Task: estimate the DFT (r2SCAN) result for ordered BeTe0.6Se0.4 (I-4m2).
Answer: crystallographic density Dx 4.77 g/cm³, decomposition energy (negative if stable) 34 meV per atom and cohesive energy 3.71 eV/atom

Q: What does r2SCAN+U+rVV10 give for NiV2S4 (P-3m1)?
A: The crystallographic density Dx is 4.20 g/cm³ and the density of states at the Fermi level is 0.15 per eV per atom.

Task: estimate the DFT (PBEsol) result for Zr5Si4 (P41212).
Answer: crystallographic density Dx 5.81 g/cm³, decomposition energy (negative if stable) 6 meV per atom and density of states at the Fermi level 0.55 per eV per atom
Experimentally, it has a density of 5.682 g/cm³ (X-ray).

Q: What does DFT (r2SCAN) give for CsZnP (P63/mmc)?
A: The crystallographic density Dx is 4.48 g/cm³, the decomposition energy (negative if stable) is -69 meV per atom and the cohesive energy is 2.38 eV/atom.

Q: What does DFT (r2SCAN) give for barium disilicide (I41/amd)?
A: The crystallographic density Dx is 4.14 g/cm³, the decomposition energy (negative if stable) is 74 meV per atom, the cohesive energy is 4.17 eV/atom and the density of states at the Fermi level is 0.32 per eV per atom.
When BaSi2 (orthorhombic BaSi2 type, Pnma) is measured, the density is 3.54 g/cm³.

Task: estimate the r2SCAN+rVV10 result for SrAlSi (P-6m2).
Answer: crystallographic density Dx 3.20 g/cm³, decomposition energy (negative if stable) -40 meV per atom, cohesive energy 3.98 eV/atom and density of states at the Fermi level 0.38 per eV per atom

Q: What does DFT (r2SCAN) give for KLaPdO3 (C2/m)?
A: The crystallographic density Dx is 5.74 g/cm³, the decomposition energy (negative if stable) is -15 meV per atom and the cohesive energy is 5.08 eV/atom.

Task: estimate the r2SCAN+rVV10 result for Sn3Ge (P-4m2).
Answer: crystallographic density Dx 5.63 g/cm³, decomposition energy (negative if stable) 39 meV per atom, cohesive energy 3.58 eV/atom and density of states at the Fermi level 0.04 per eV per atom

Q: What does r2SCAN+rVV10 give for Th5OsPt4 (I4/m)?
A: The crystallographic density Dx is 13.98 g/cm³, the cohesive energy is 7.56 eV/atom and the density of states at the Fermi level is 0.51 per eV per atom.

Task: estimate the DFT (r2SCAN) result for ZrNb2C3 (P-3m1).
Answer: crystallographic density Dx 7.34 g/cm³, decomposition energy (negative if stable) 5 meV per atom, cohesive energy 7.68 eV/atom and density of states at the Fermi level 0.27 per eV per atom

Q: What does HSEsol give for Cu8CdBe15Ga8Te32 (P-4)?
A: The crystallographic density Dx is 5.70 g/cm³ and the decomposition energy (negative if stable) is 19 meV per atom.

Task: estimate the DFT (r2SCAN) result for ordered Hf0.25Ti0.75N (R-3m).
Answer: crystallographic density Dx 7.82 g/cm³, decomposition energy (negative if stable) 34 meV per atom, cohesive energy 6.85 eV/atom and density of states at the Fermi level 0.39 per eV per atom

Q: What does DFT (r2SCAN) give for silicon arsenide (P63/mmc)?
A: The crystallographic density Dx is 3.57 g/cm³, the decomposition energy (negative if stable) is 16 meV per atom and the cohesive energy is 3.88 eV/atom.
As measured, SiAs (C2/m) has a density of 3.76 g/cm³.

Task: estimate the DFT (r2SCAN) result for Er3PdGe3 (C2/m) (without spin polarization).
Answer: crystallographic density Dx 9.24 g/cm³ and density of states at the Fermi level 0.539 per eV per atom

Q: What does DFT (r2SCAN) give for Ca3Mg4Ga4 (Immm)?
A: The crystallographic density Dx is 3.19 g/cm³, the decomposition energy (negative if stable) is 16 meV per atom, the cohesive energy is 2.59 eV/atom and the density of states at the Fermi level is 0.55 per eV per atom.

Q: What does DFT (r2SCAN) give for BaLa2CoO5 (P4/mbm)?
A: The crystallographic density Dx is 6.63 g/cm³ and the cohesive energy is 6.12 eV/atom.

Task: estimate the r2SCAN+rVV10 result for CuMgInTe3 (C2221).
Answer: crystallographic density Dx 5.23 g/cm³, decomposition energy (negative if stable) 17 meV per atom and cohesive energy 3.23 eV/atom

Task: estimate the DFT (r2SCAN) result for Lu11Y12PdO24(O2)12 (Cm).
Answer: crystallographic density Dx 7.14 g/cm³ and cohesive energy 6.37 eV/atom

Q: What does DFT (r2SCAN) give for NaCl-type dysprosium monoselenide?
A: The crystallographic density Dx is 8.52 g/cm³, the decomposition energy (negative if stable) is -31 meV per atom and the density of states at the Fermi level is 0.47 per eV per atom.

Q: What does r2SCAN+rVV10 give for Nd2CoSb4 (P-4m2)?
A: The crystallographic density Dx is 7.51 g/cm³, the decomposition energy (negative if stable) is 70 meV per atom and the density of states at the Fermi level is 0.41 per eV per atom.

Task: estimate the DFT (r2SCAN) result for Tb18YOs35Si36 (C2).
Answer: crystallographic density Dx 11.61 g/cm³, decomposition energy (negative if stable) 30 meV per atom and density of states at the Fermi level 0.51 per eV per atom

Task: estimate the DFT (r2SCAN) result for Ir4Al13 (C2/m).
Answer: crystallographic density Dx 7.00 g/cm³, decomposition energy (negative if stable) 33 meV per atom, cohesive energy 5.09 eV/atom and density of states at the Fermi level 0.24 per eV per atom

Q: What does rev-vdW-DF2 give for SbSi15F64 (P-43m)?
A: The crystallographic density Dx is 2.24 g/cm³ and the decomposition energy (negative if stable) is 23 meV per atom.

Q: What does DFT (r2SCAN) give for half-Heusler lithium zinc antimonide?
A: The crystallographic density Dx is 5.05 g/cm³, the decomposition energy (negative if stable) is 10 meV per atom and the cohesive energy is 2.31 eV/atom.
As measured, LiZnSb (GaGeLi type, P63mc) has a density of 5.222 g/cm³.

Task: estimate the r2SCAN+rVV10 result for TaReSi (Pnma).
Answer: crystallographic density Dx 14.55 g/cm³, decomposition energy (negative if stable) 101 meV per atom, cohesive energy 7.50 eV/atom and density of states at the Fermi level 0.52 per eV per atom

Q: What does DFT (r2SCAN) give for VNiGa (P4mm)?
A: The crystallographic density Dx is 7.84 g/cm³, the decomposition energy (negative if stable) is 95 meV per atom, the cohesive energy is 4.31 eV/atom and the density of states at the Fermi level is 0.54 per eV per atom.

Q: What does DFT (r2SCAN) give for ZrTiAl (P63/mmc)?
A: The crystallographic density Dx is 4.87 g/cm³, the decomposition energy (negative if stable) is 63 meV per atom, the cohesive energy is 4.99 eV/atom and the density of states at the Fermi level is 0.63 per eV per atom.

Task: estimate the DFT (r2SCAN) result for La2WN3 (C2/m).
Answer: crystallographic density Dx 8.93 g/cm³, decomposition energy (negative if stable) 54 meV per atom, cohesive energy 6.33 eV/atom and density of states at the Fermi level 0.39 per eV per atom

Q: What does r2SCAN+U give for Cr8Hf7VF48 (I4/mmm)?
A: The crystallographic density Dx is 4.07 g/cm³, the decomposition energy (negative if stable) is 49 meV per atom and the density of states at the Fermi level is 0.24 per eV per atom.

Task: estimate the r2SCAN+U result for zircon gadolinium vanadate.
Answer: crystallographic density Dx 5.48 g/cm³ and decomposition energy (negative if stable) -204 meV per atom
Experimentally, GdVO4 (I41/amd) has a density of 5.48 g/cm³ (zircon, single crystal).

Q: What does hybrid DFT (HSE06) give for Li16MnFe8B7O32 (C2)?
A: The crystallographic density Dx is 3.24 g/cm³ and the decomposition energy (negative if stable) is 58 meV per atom.

Q: What does r2SCAN+rVV10 give for K2Th2Se5 (Cmcm)?
A: The crystallographic density Dx is 5.34 g/cm³, the decomposition energy (negative if stable) is 50 meV per atom and the cohesive energy is 4.98 eV/atom.